DFT results

With r2SCAN+rVV10, we obtain for the (20-1) facet of monoclinic Sc5SiTe5 (space group C2/m) (top layer Sc3SiTe2, then Sc) a workfunction of 3.88 eV.

With DFT (r2SCAN), we obtain for the (10-11) facet of Ru (top layer Ru, then Ru) an out-of-plane displacement of outer ruthenium atoms (positive away from the slab centre) of -0.10 angstrom.